Simulation summary

a-InGaZnO4 (cooling rate 3 K/ps), O atom (neighbours Zn at 1.88 Å (which has 3 O), In at 2.10 Å (5 O), In at 2.17 Å (4 O); 4.32 Å from the defect) at an O vacancy holding one H (charge 0; as H on metal; the missing O was bonded to 1 In, 1 Ga and 1 Zn; nearest metals Zn at 1.7 Å, In at 2.0 Å, Ga at 2.4 Å, Ga at 3.4 Å and Ga at 3.6 Å) by DFT-r2SCAN (remark: not checked against measurements; a learned potential made the glass; this form is never the stable one in HSE06) → isotropic ¹⁷O hyperfine constant a_iso -75.0 MHz, principal ¹⁷O HFCC (smallest in magnitude) -61.0 MHz, principal ¹⁷O hyperfine coupling constant of intermediate magnitude -61.0 MHz, principal ¹⁷O hyperfine coupling constant of largest magnitude -103 MHz
amorphous In-Ga-Zn oxide (In:Ga:Zn = 1:2:1), O atom (neighbours Ga at 1.89 Å (which has 4 O), In at 2.20 Å (5 O), In at 2.24 Å (5 O); 2.34 Å from the defect) at an O vacancy (charge +1; the missing O was bonded to 3 In; nearest metals In at 2.0 Å, In at 2.2 Å, In at 2.8 Å, Ga at 3.3 Å and Ga at 3.9 Å) by LAK on r2SCAN geometries (remark: not checked against measurements; a learned potential made the glass; this form is never the stable one in HSE06) → isotropic ¹⁷O hyperfine constant a_iso -78.1 MHz, principal ¹⁷O HFCC (smallest in magnitude) -68.1 MHz, principal ¹⁷O hyperfine coupling constant of intermediate magnitude -68.7 MHz, principal ¹⁷O hyperfine coupling constant of largest magnitude -97.5 MHz
In-Ga-Zn oxide (amorphous, 1:1:2 metal atomic ratio), O atom (neighbours Zn at 1.98 Å (which has 4 O), In at 2.13 Å (4 O), In at 2.26 Å (6 O), In at 2.34 Å (5 O); 2.13 Å from the defect) at an O vacancy holding one H (charge 0; as H on metal; the missing O was bonded to 1 In, 1 Ga and 2 Zn; nearest metals Zn at 1.9 Å, Ga at 2.0 Å, In at 2.1 Å, Zn at 2.3 Å and Zn at 3.4 Å) by DFT-r2SCAN (remark: not checked against measurements; a learned potential made the glass; it may ionize in a larger cell; this form is never the stable one in HSE06) → isotropic ¹⁷O hyperfine constant a_iso -61.5 MHz, principal ¹⁷O HFCC (smallest in magnitude) -50.0 MHz, principal ¹⁷O hyperfine coupling constant of intermediate magnitude -50.1 MHz, principal ¹⁷O hyperfine coupling constant of largest magnitude -84.5 MHz
In-Ga-Zn oxide (amorphous, 1:3:2 metal atomic ratio), O atom (neighbours Ga at 1.89 Å (which has 3 O), Ga at 1.91 Å (4 O), Zn at 2.07 Å (4 O), In at 2.48 Å (6 O); 3.22 Å from the defect) at an O vacancy (charge +1; the missing O was bonded to 2 Ga and 1 Zn; nearest metals Ga at 1.7 Å, Zn at 2.9 Å, Ga at 3.0 Å, Ga at 3.1 Å and Ga at 3.3 Å) by LAK on r2SCAN geometries (remark: not checked against measurements; a learned potential made the glass; this form is never the stable one in HSE06) → isotropic ¹⁷O hyperfine constant a_iso -53.0 MHz, principal ¹⁷O HFCC (smallest in magnitude) -43.4 MHz, principal ¹⁷O hyperfine coupling constant of intermediate magnitude -43.8 MHz, principal ¹⁷O hyperfine coupling constant of largest magnitude -71.9 MHz
Ga2O3 (amorphous), O atom (neighbours Ga at 1.83 Å (which has 4 O), Ga at 1.87 Å (5 O), Ga at 2.21 Å (5 O); 2.31 Å from the defect) at interstitial H (charge 0; as unbonded H; nearest metals Ga at 2.4 Å, Ga at 2.4 Å, Ga at 2.5 Å, Ga at 2.7 Å and Ga at 3.0 Å) by DFT-r2SCAN (remark: a learned potential made the glass; this form is never the stable one in HSE06) → isotropic ¹⁷O hyperfine constant a_iso -32.2 MHz, principal ¹⁷O HFCC (smallest in magnitude) -20.0 MHz, principal ¹⁷O hyperfine coupling constant of intermediate magnitude -20.8 MHz, principal ¹⁷O hyperfine coupling constant of largest magnitude -55.9 MHz
a-GaZnO (Ga:Zn = 5:1), O atom (neighbours Ga at 1.81 Å (which has 5 O), Ga at 1.81 Å (4 O), Ga at 2.28 Å (4 O); 4.45 Å from the defect) at an O vacancy holding one H (charge 0; as H on metal; the missing O was bonded to 3 Ga; nearest metals Ga at 1.8 Å, Ga at 1.9 Å, Ga at 2.3 Å, Ga at 2.9 Å and Ga at 3.3 Å) by DFT-r2SCAN (remark: not checked against measurements; a learned potential made the glass; this form is never the stable one in HSE06) → isotropic ¹⁷O hyperfine constant a_iso -39.2 MHz, principal ¹⁷O HFCC (smallest in magnitude) -30.9 MHz, principal ¹⁷O hyperfine coupling constant of intermediate magnitude -31.0 MHz, principal ¹⁷O hyperfine coupling constant of largest magnitude -55.6 MHz
a-InGaO (In:Ga = 2:1), O atom (neighbours Ga at 1.86 Å (which has 3 O), In at 2.10 Å (5 O), In at 2.16 Å (5 O); 3.18 Å from the defect) at an O vacancy holding one H (charge 0; as H on metal; the missing O was bonded to 2 In and 1 Ga; nearest metals In at 1.9 Å, In at 2.0 Å, Ga at 2.7 Å, In at 3.4 Å and In at 3.6 Å) by DFT-r2SCAN (remark: not checked against measurements; a learned potential made the glass; it may ionize in a larger cell; this form is never the stable one in HSE06) → isotropic ¹⁷O hyperfine constant a_iso -39.1 MHz, principal ¹⁷O HFCC (smallest in magnitude) -25.4 MHz, principal ¹⁷O hyperfine coupling constant of intermediate magnitude -26.1 MHz, principal ¹⁷O hyperfine coupling constant of largest magnitude -65.8 MHz
In-Ga-Zn oxide (amorphous, 1:1:4 metal atomic ratio), O atom (neighbours Zn at 1.91 Å (which has 5 O), Zn at 1.96 Å (4 O), In at 2.06 Å (5 O); 2.45 Å from the defect) at interstitial H (charge 0; as H on metal; nearest metals Zn at 1.7 Å, Zn at 2.0 Å, Zn at 3.0 Å, Zn at 3.2 Å and In at 3.3 Å) by HSE06 on r2SCAN geometries (remark: a learned potential made the glass; the structure isn't a minimum in HSE06; this form is never the stable one in HSE06) → isotropic ¹⁷O hyperfine constant a_iso -33.3 MHz, principal ¹⁷O HFCC (smallest in magnitude) -20.6 MHz, principal ¹⁷O hyperfine coupling constant of intermediate magnitude -20.9 MHz, principal ¹⁷O hyperfine coupling constant of largest magnitude -58.5 MHz
In-Ga-Zn oxide (amorphous, 2:3:1 metal atomic ratio), O atom (neighbours Zn at 1.95 Å (which has 4 O), In at 2.11 Å (5 O), In at 2.15 Å (5 O), In at 2.22 Å (6 O); 3.22 Å from the defect) at an O vacancy (charge +1; the missing O was bonded to 2 In, 1 Ga and 1 Zn; nearest metals In at 1.9 Å, Zn at 2.2 Å, In at 2.4 Å, Ga at 2.6 Å and Ga at 3.7 Å) by HSE06 on r2SCAN geometries (remark: not checked against measurements; a learned potential made the glass; it may ionize in a larger cell; this form is never the stable one in HSE06) → isotropic ¹⁷O hyperfine constant a_iso -56.5 MHz, principal ¹⁷O HFCC (smallest in magnitude) -47.6 MHz, principal ¹⁷O hyperfine coupling constant of intermediate magnitude -47.9 MHz, principal ¹⁷O hyperfine coupling constant of largest magnitude -74.0 MHz
amorphous In-Ga-Zn oxide (In:Ga:Zn = 1:4:1), O atom (neighbours Ga at 1.93 Å (which has 5 O), Ga at 1.96 Å (3 O), In at 2.19 Å (5 O); 2.74 Å from the defect) at an O vacancy holding two H (charge +1; as H2; the missing O was bonded to 3 Ga; nearest metals Ga at 1.9 Å, Ga at 2.4 Å, Ga at 2.8 Å, Ga at 3.0 Å and Ga at 3.2 Å) by DFT-r2SCAN (remark: not checked against measurements; a learned potential made the glass; this form is never the stable one in HSE06) → isotropic ¹⁷O hyperfine constant a_iso -68.9 MHz, principal ¹⁷O HFCC (smallest in magnitude) -59.1 MHz, principal ¹⁷O hyperfine coupling constant of intermediate magnitude -59.4 MHz, principal ¹⁷O hyperfine coupling constant of largest magnitude -88.3 MHz